Calculations on rhombohedral Y2Zr2N3 (space group No. 166) with r²SCAN yield a mass density of 6.21 g/cc, an energy above the convex hull of competing phases of 107 meV/atom, a cohesion energy of 6.46 eV/atom and an electronic DOS g(E_F) of 0.55 per eV per atom.
With r2SCAN+rVV10, we obtain for Ag2HgSnSe4 (space group Pmn21) a net magnetization of 0.00 μB per atom.
With r2SCAN+rVV10, we obtain for LaGaBiSb (space group C2221) a computed E_g of 0.00 eV.
With r²SCAN, we obtain for cubic MgGa3 (space group No. 221) a net magnetization of 0.00 μB per atom.
Calculations on orthorhombic Ag2ZnGa (space group No. 44) with r2SCAN, with independent particles yield an optical constant k of the film at 193 nm of 1.57 and a n_film(193 nm) of 0.87.
With HSEsol, we obtain for tetragonal AgMg2AlTe4 (space group No. 121) a computed E_g^dir of 2.63 eV, a computed E_gap with SO coupling of 2.39 eV, a mass density of 4.58 g/cc and an energy above the convex hull of competing phases of 5 meV/atom.
With HSE06, we obtain for tetragonal CuGa2AsTe2 (space group No. 119) an average volume per atom of 26.0 Å³ per atom.
With r²SCAN, we obtain for the (0001) facet of hexagonal Mg6IrTl2 (space group No. 189) a surface energy γ of 0.80 J m-2.
With r²SCAN, we obtain for the (10-1) facet of monoclinic HfZr4N (space group No. 15) a vacuum work function of 3.21 eV.
Calculations on rhombohedral AlS (space group No. 160) with r2SCAN+rVV10 yield a shear modulus of elasticity of 22 GPa and a Young's modulus of 54 GPa.
Calculations on Y12Ni6In (space group Im-3) with r²SCAN yield a mass density of 5.53 g/cc, an energy above the convex hull of competing phases of -7 meV/atom, a cohesion energy of 4.54 eV/atom and an electronic DOS g(E_F) of 0.89 per eV per atom.
With time-dependent r2SCAN, we obtain for orthorhombic Cr3BO6 (space group No. 62) a main EELS peak energy (TDDFT) of 27.4 eV.
With r²SCAN, we obtain for the (211) facet of cubic Rh6In2Si (space group No. 225) a vacuum work function of 4.66 eV.
With r²SCAN, we obtain for monoclinic NaFe3Al9 (space group No. 12) a B_0 of 93 GPa.
Calculations on monoclinic Zr4AsTe5 (space group No. 12) with r2SCAN+rVV10 yield an enthalpy of formation of -1.11 eV/atom.
Calculations on cubic Ca6TiO8 (space group No. 225) with DD-r2SCANH yield a computed E_g of 6.55 eV.
With r²SCAN, we obtain for orthorhombic Hf2B3 (space group No. 63) a mass density of 11.67 g/cc, an energy above the convex hull of competing phases of 7 meV/atom, a cohesion energy of 7.21 eV/atom and an electronic DOS g(E_F) of 0.23 per eV per atom.
Calculations on LiVSiO4 (space group Pnma) (temperature: 300) with r2SCAN+U yield a relative weight of four-phonon processes in the scattering of heat-conducting phonons at 300 K (r2SCAN+U Boltzmann transport) of 8.1 % and a mean free path at which the normalized cumulative κ_ph reaches 0.5 at 300 K in r²SCAN+U BTE calculations of 32.6 nm.
Calculations on ScZr2Ni (space group Cmcm) with r²SCAN yield an rms group velocity of electrons at the Fermi energy of 2.56 10⁵ m/s, an a-axis plasma frequency of 2.75 eV, a plasma frequency along the b axis of 3.15 eV and a plasma frequency along the c axis of 2.52 eV.
With r²SCAN, we obtain for orthorhombic Y3GaS6 (space group No. 36) an enthalpy of formation of -2.02 eV/atom.
Calculations on orthorhombic MnVO4 (space group No. 74) with r2SCAN+U+rVV10 yield a relative weight of four-phonon processes in the scattering of heat-conducting phonons at 300 K (r2SCAN+U Boltzmann transport) of 7.5 %, a mean free path at which the normalized cumulative κ_ph reaches 0.5 at 300 K in r²SCAN+U BTE calculations of 29.7 nm and a fraction of bulk lattice thermal conductivity retained at a grain size of 50 nm (dispersion-corrected r2SCAN+U, 300 K) of 58.3 %.
Calculations on cubic CaSc2O4 (space group No. 227) with r²SCAN yield an optical dielectric constant calculated with r2SCAN of 3.78.
Calculations on tetragonal La8Ge5Te (space group No. 82) (wavelength: 633, thickness: 10) with PBEsol yield an a* − b* of -2.0.
With r²SCAN, we obtain for the (10-2) facet of monoclinic PrTa3O9 (space group No. 11) (remark: 4f levels left out) an ionization potential of 6.93 eV.
With r²SCAN, we obtain for tetragonal Fe6Ga2C (space group No. 123) (transition: Curie) a ΔE (magnetically ordered → spin-disordered) of 170 meV per spin, a local magnetic moment ratio m_disordered/m_ordered of 95 % and a pressure of the spin-disordered paramagnetic state relative to the magnetically ordered state of -0.7 GPa.
With AMSET without the carriers' screening of phonons (r2SCAN's bands fitted to HSE06's, with spin-orbit coupling), we obtain for Sb2Te2S (space group R-3m) a S (AMSET, n_e = 10¹⁹ cm⁻³, T = 900 K) of -191 μV K⁻¹ and a Fröhlich scattering rate for electrons in the pristine material at 900 K of 86.5 per ps.
Calculations on the (110) facet of tetragonal AgZnGaS3 (space group No. 122) with r²SCAN yield a surface energy γ of 0.46 J m-2.
With r2SCAN+rVV10, we obtain for tetragonal CuIn3P2Se2 (space group No. 115) a shear modulus of elasticity of 28 GPa and a Young's modulus of 73 GPa.
With r²SCAN, we obtain for rhombohedral Tl2BaO2 (space group No. 166) a mass density of 8.32 g/cc, an energy above the convex hull of competing phases of 17 meV/atom and a cohesion energy of 3.89 eV/atom.
Calculations on the (114) facet of tetragonal YPt5Al2 (space group No. 139) with r²SCAN yield a vacuum work function of 4.65 eV.
Calculations on trigonal Ti2W (space group No. 164) with Meep, on r2SCAN yield a dense-line contrast of the mask of 91.6 % and a mask's best-focus shift between two pitches of 15.3 nm.
With HSE06, we obtain for AuSe2 (space group P21/m) a computed E_g^dir of 1.03 eV, a mass density of 7.87 g/cc and an energy above the convex hull of competing phases of 47 meV/atom.